Simulation summary

Within transition-state theory on r2SCAN+rVV10, tricarbonyl(trimethylenemethane)ruthenium adsorbed on a full inhibitor layer of butylamine (bound by BuNH2 → C4H10N* + ½ H2; 2.5 per nm²) on clean Ru(0001) (1.57 nm² cell) (remark: not checked against measurements; it binds more strongly between the inhibitors; with estimated vibrations) is found to have an activation energy for molecular desorption from the Arrhenius equation at 250 °C of 0.52 eV, a log10 of the frequency factor for molecular desorption in s⁻¹ at 250 °C of 17.6, a log10 of the rate coefficient for molecular desorption in s⁻¹ at 150 °C of 11.4 and a log10 of the rate coefficient for molecular desorption in s⁻¹ at 250 °C of 12.6. The reaction Hf(NEtMe)4 → C12H31HfN4* + H* (by C-H scission; Hf(NEtMe)4 = tetrakis(ethylmethylamido)hafnium) at a full inhibitor layer of aniline (bound by aniline → C6H6N* + ½ H2; 2.7 per nm²) on clean W(110) (1.48 nm² cell) was studied in r2SCAN+rVV10, where its d$_{TS}$(C–H), reacting atoms equals 1.79 Å, its d$_{TS}$(H–W), reacting atoms equals 2.06 Å and its d$_{TS}$(C–W), reacting atoms equals 3.48 Å. The reaction O-H* + HfCl4 → O-HfCl3* + HCl at a full inhibitor layer of trimethoxy(propyl)silane (bound by Si(nPr)(OMe)3 + H* → SiC5H13O2* + CH4O; 2.0 per nm²), less one molecule per cell, on amorphous WO3 with 4.1 OH per nm² (a model of tungsten's native oxide) (1.46 nm² cell) was studied in r2SCAN+rVV10 (remark: an unconfirmed saddle; one patch of a glass that a learned potential made), where its QTAIM charge of the reacting H atom at the transition state equals 0.52 e, its QTAIM charge of the reacting Hf atom at the transition state equals 2.54 e and its QTAIM charge of the reacting Cl atom at the transition state equals -0.57 e. The reaction O-H* + Ni(dmap)2 → O-Ni(dmap)* + Hdmap (Ni(dmap)2 = bis(1-dimethylamino-2-propoxo)nickel) on amorphous SiO2 with 4.1 OH per nm² (1.45 nm² cell) was studied in r2SCAN+rVV10 (remark: this method missed its lab check on barriers; a spin crossing wasn't calculated; a structure isn't fully relaxed; an unconfirmed saddle; its electronic state is in doubt; one patch of a glass that a learned potential made; the path was followed in a higher electronic state; the slab has a lower form), where its activation energy E$_a$ referenced to the adsorbed state equals 0.46 eV and its ΔE‡ relative to the separated reactants equals -1.51 eV. Within transition-state theory on r2SCAN+rVV10, (cyclopentadienyl)tris(dimethylamido)hafnium adsorbed on bare amorphous HfO$_2$ surface (1.19 nm² cell) (remark: crowded by its periodic images; one patch of a glass that a learned potential made) is found to have an activation energy for molecular desorption from the Arrhenius equation at 250 °C of 2.99 eV, a log10 of the frequency factor for molecular desorption in s⁻¹ at 250 °C of 23.8, a log10 of the rate coefficient for molecular desorption in s⁻¹ at 150 °C of -11.9, a log10 of the rate coefficient for molecular desorption in s⁻¹ at 250 °C of -5.1, a log10 of the rate coefficient for molecular desorption in s⁻¹ at 350 °C of -0.4 and a log10 of the rate coefficient for molecular desorption in s⁻¹ at 450 °C of 2.9. Within transition-state theory on rev-vdW-DF2//r2SCAN+rVV10, tricarbonyl(trimethylenemethane)ruthenium adsorbed on a full inhibitor layer of diethyl disulfide (bound by Et2S2 → 2 C2H5S*; 2.8 per nm²), less one molecule per cell, on bare TiN(100) slab (1.78 nm² cell) (remark: not checked against measurements; with estimated vibrations) is found to have an activation energy for molecular desorption from the Arrhenius equation at 250 °C of 0.59 eV, a log10 of the rate coefficient for molecular desorption in s⁻¹ at 150 °C of 10.4, a log10 of the rate coefficient for molecular desorption in s⁻¹ at 250 °C of 11.8 and a log10 of the rate coefficient for molecular desorption in s⁻¹ at 350 °C of 12.7. Within r2SCAN+rVV10, the reaction Al(iBu)3 → Al(iBu)2* + iBu* (Al(iBu)3 = triisobutylaluminium) at a full inhibitor layer of (dimethylamino)trimethylsilane (bound by SiMe3(NMe2) → SiC5H14N* + ½ H2; 2.0 per nm²), less one molecule per cell, on bare Mo(110) (1.54 nm² cell) is found to have a d$_{TS}$(Al–C), reacting atoms of 2.56 Å, a d$_{TS}$(Al–Mo), reacting atoms of 2.72 Å and a d$_{TS}$(C–Mo), reacting atoms of 2.36 Å. Within optB88-vdW//r2SCAN+rVV10, the reaction Mn(EtCp)2 → Mn(EtCp)* + EtCp* (Mn(EtCp)2 = bis(ethylcyclopentadienyl)manganese) on clean Cu(111) (0.88 nm² cell) (remark: r2SCAN+rVV10 missed its lab check on barriers; crowded by its periodic images; includes a change of spin, on which the methods differ by about 1 eV) is found to have an activation energy E$_a$ referenced to the adsorbed state of 1.02 eV. Within r2SCAN+rVV10, the reaction [C4H12NSi]* + Ru(tmm)(CO)3 → [C4H12NSi]Ru(tmm)(CO)2* + CO (Ru(tmm)(CO)3 = tricarbonyl(trimethylenemethane)ruthenium) at a full inhibitor layer of bis(dimethylamino)dimethylsilane (bound by SiMe2(NMe2)2 + H* → SiC4H12N* + C2H7N; 2.0 per nm²) on amorphous MoO3 with 4.1 OH per nm² (a model of molybdenum's native oxide) (1.46 nm² cell) (remark: an unconfirmed saddle; one patch of a glass that a learned potential made) is found to have a QTAIM charge of the reacting N atom at the transition state of -1.48 e, a QTAIM charge of the reacting Ru atom at the transition state of 0.87 e and a QTAIM charge of the reacting C atom at the transition state of 1.11 e. Within rev-vdW-DF2//r2SCAN+rVV10, tetrakis(dimethylamido)hafnium adsorbed on a full inhibitor layer of phenol (bound by phenol → C6H5O* + H*; 1.7 per nm²), less one molecule per cell, on amorphous Si$_3$N$_4$, surface groups: 4.3 NH$_2$/nm² + 4.3 NH/nm² (1.16 nm² cell) (remark: not checked against measurements; one patch of a glass that a learned potential made; the slab has a lower form) is found to have a molecular adsorption energy, E(surface + molecule) − E(surface) − E(molecule) of -0.93 eV.